First-principles data

At the DFT-HSE06 level, I_Se (site 1 of 3) in Be2Zn5S4Se3 [R3m] (1 in every 9 substituted) shows a theoretical widest gap near the Fermi level of 2.376 eV and a theoretical gap between filled and empty levels of 0.000 eV. At the DFT-r2SCAN level, Ru2CoNi2Al3 [R3m] shows a volume of 12.4 Å³/atom. According to WC, Ga5NPAs3(010) surface [Cm] (7.6 Å thick layer) has an ionization energy of 5.14 eV. At the DFT-r2SCAN level, neutral Ru_Al (next to 10 Al and 1 Ru) in RuNiAl12 [Amm2] (supercell of 42 atoms) shows a mean outward shift of the defect site's first shell of neighbours of -0.100 Å and a largest shift of a host atom of 0.531 Å. According to DFT-HSE06, neutral Vac_O (site 3 of 4) in Al2V2O7 [C2/c] (supercell of 44 atoms) has a theoretical widest gap near the Fermi level of 0.934 eV, a theoretical gap between filled and empty levels of 0.178 eV, a net spin moment of the cell of 10 μB and a largest spin moment on one atom of 1.397 μB. According to DFT-r2SCAN, Ca6SeTe4S [C2/m] has a density of 3.985 g/cm³, a mean distance to the nearest neighbour of 3.025 Å, a lattice constant a of 7.612 Å, a lattice constant b of 13.20 Å, a lattice constant c of 7.611 Å and a β of the conventional cell of 110.0 °. According to DFT-r2SCAN, Zn_In in Ba2Mg4InGa3 [P-4m2] (1 in every 4 substituted) has a density of states within about 0.4 eV of the Fermi level of 0.598 states/eV per atom. According to rMS-RPBEl, Nb4Cr2RuPd [Pm] has a density of states within about 0.4 eV of the Fermi level of 0.804 states/eV per atom, a spin polarisation near the Fermi level of -0.03 % and a largest spin moment on one atom of 1.858 μB.